DFT results

Compound  Space group  Theory  Calculated band gap [eV]
cesium beryllium chromium selenide CsBeCrSe3  Cmcm, No. 63  HSE06 hybrid DFT  1.7
YCo2Si2  I4/mmm  r2SCAN meta-GGA  0.0